DFT results

[PBE0-D3(BJ)] the gas-phase reaction BMe2(NHEt) → BMe2(NH2) + C2H4: magnitude of the transition state's imaginary frequency = 1005 cm-1, C-H distance in the transition state (breaking bond) = 1.821 Å, N-C distance in the transition state (breaking bond) = 1.655 Å, N-H distance in the transition state (forming bond) = 1.106 Å